Simulation summary

Crystal  Case  Method  Remark  Result
NiSi(010) (clean surface, Pnma indexing, b = shortest axis)  surface Si atom (bonded to 4 Ni and Si, and to C of the adsorbate; 0.1 Å above the adsorbate-free surface's top heavy atom) beside adsorbed MgCp2 (with a ligand detached from its metal), surface coverage 0.89 nm⁻²  r2SCAN ΔSCF on r2SCAN+rVV10 geometries  its lab check passed, but had no case like this; the thin slab distorts; the surface is metastable, as it has a lower form; partly dissociated, with a bond stretched by over 18%; at best metastable, as a reacted form is lower  XPS chemical shift of Si 2p3/2 from the substrate component 0.03 eV; Si 2p3/2 initial-state shift vs. the substrate line 0.08 eV; final-state contribution to the Si 2p3/2 core-level shift relative to the substrate peak -0.05 eV
clean (111) surface of rhodium  Si atom (bonded to C and 3 Cl) of intact adsorbed SiMeCl3, surface coverage 1.01 nm⁻²  r2SCAN ΔSCF on r2SCAN+rVV10 geometries  not checked against measurements; at best metastable, as a reacted form is lower  core-level Si 2p3/2 binding-energy shift (relative to Si bonded to C and 3 Cl in gaseous SiMeCl3, after adding the adsorbate-free surface's work function) -1.13 eV; initial-state part of the Si 2p3/2 shift (relative to Si bonded to C and 3 Cl in gaseous SiMeCl3, after adding the adsorbate-free surface's work function) 1.18 eV; final-state (screening) part of the Si 2p3/2 shift (relative to Si bonded to C and 3 Cl in gaseous SiMeCl3, after adding the adsorbate-free surface's work function) -2.31 eV
hydroxylated (-111) surface of monoclinic HfO2 with 2.3 terminal and 2.3 bridging OH groups per nm²  Si atom (in H3OSi; bonded to 2 H and O, and to 2 O of the surface) of the adsorbed product of the step O-SiH2(NHtBu)* + H2O → O-SiH2(OH)* + tBuNH2 (earlier: SiH2(NHtBu)2 binds at O-H and loses NHtBu as tBuNH2), surface coverage 0.76 nm⁻²  PBEsol ΔSCF on r2SCAN+rVV10 geometries  not checked against measurements; the product may have lower forms  core-level Si 2p3/2 binding-energy shift (relative to Si bonded to 2 H and 2 N in gaseous SiH2(NHtBu)2) 0.34 eV
clean (111) surface of aluminum  Si atom (bonded to 4 O) of intact adsorbed Si(OEt)4, surface coverage 0.91 nm⁻²  r2SCAN ΔSCF on r2SCAN+rVV10 geometries  not checked against measurements; the hole is probably overscreened in this small cell  core-level Si 2p3/2 binding-energy shift (relative to Si bonded to 4 O in gaseous Si(OEt)4, after adding the adsorbate-free surface's work function) 0.36 eV; final-state (screening) part of the Si 2p3/2 shift (relative to Si bonded to 4 O in gaseous Si(OEt)4, after adding the adsorbate-free surface's work function) -1.67 eV
bare monoclinic ZrO2(-111)  Si atom (bonded to 3 Cl and Si, and to O of the surface) of intact adsorbed Si2Cl6, coverage 0.75 per nm²  HSE06 ΔSCF on r2SCAN+rVV10 geometries  not checked against measurements; at best metastable, as a reacted form is lower  ΔEB(Si 2p3/2) relative to Si coordinated by 3 Cl and one Si in Si2Cl6 gas -1.58 eV
amorphous SiO2 with 4.1 OH groups/nm²  Si atom (in C2H8NSi; bonded to 2 H and N, and to O of the surface) of the adsorbed product of the step O-SiH2(NEt2)* → O-SiH2(NHEt)* + CH2=CH2 (earlier: SiH2(NEt2)2 binds at O-H and loses NEt2 as HNEt2), surface coverage 0.69 nm⁻²  HSE06 ΔSCF on r2SCAN+rVV10 geometries  not checked against measurements; one small patch, and a learned potential made the glass; the surface is metastable, as it has a lower form; the product may have lower forms  ΔEB Si 2p3/2 relative to SiH2(NEt2)2 in the gas phase, Si with 2 H and 2 N neighbours 1.40 eV
clean (110) surface of molybdenum  Si atom (in CH3Si; bonded to C, and to 4 Mo of the surface) of reacted SiMeCl3 (split into CH3Si (on Mo) and 3 × Cl (on Mo)), surface coverage 0.89 nm⁻²  RPBE ΔSCF on r2SCAN+rVV10 geometries  not checked against measurements; other products may be lower  core-level Si 2p3/2 binding-energy shift (relative to Si bonded to C and 3 Cl in gaseous SiMeCl3, after adding the adsorbate-free surface's work function) -5.66 eV